- Mo7Ag (space group C2/m), Li substituting for Ag, 1 in 4: WC mean density of states in a window of roughly ±0.4 eV centred on E<sub>F</sub> 0.734 states/eV per atom